Task: estimate the r2SCAN meta-GGA result for the point defect O_i in NbBa2CsO5 in I4/mcm.
Answer: binding energy of one added O atom 0.87 eV, volume that one added O atom takes up 62.1 Å³ and change of the cell's net moment with one O atom added 0.00 μB

Task: estimate the DFT (PBEsol) result for the point defect O_i in K2VO6P in Cc.
Answer: binding energy of one added O atom -0.41 eV, volume that one added O atom takes up 14.7 Å³ and change of the cell's net moment with one O atom added 0.00 μB

Q: What does r2SCAN meta-GGA give for the point defect O_i in Hg1201 in P4/mmm?
A: The binding energy of one added O atom is -0.73 eV, the volume that one added O atom takes up is -12.6 Å³, the change of the cell's net moment with one O atom added is 0.00 μB and the size of the change of volume on adding one O atom is 12.6 Å³.

Q: What does r2SCAN meta-GGA give for the point defect O_i in Gd2La4O9 in C2/m?
A: The binding energy of one added O atom is -0.08 eV, the volume that one added O atom takes up is 6.7 Å³ and the change of the cell's net moment with one O atom added is 0.00 μB.

Q: What does r2SCAN meta-GGA give for the point defect O_i in NiTiGe in Pnma?
A: The binding energy of one added O atom is 1.62 eV, the volume that one added O atom takes up is 9.0 Å³ and the change of the cell's net moment with one O atom added is 0.00 μB.

Q: What does r2SCAN meta-GGA give for the point defect O_i in Gd4K6O9 in C2/m?
A: The binding energy of one added O atom is 0.06 eV, the volume that one added O atom takes up is 31.1 Å³ and the change of the cell's net moment with one O atom added is 0.00 μB.

Task: estimate the r2SCAN meta-GGA result for interstitial O in Rb3GdV2O8 in P-3m1.
Answer: binding energy of one added O atom -0.78 eV, volume that one added O atom takes up 7.2 Å³ and change of the cell's net moment with one O atom added 0.00 μB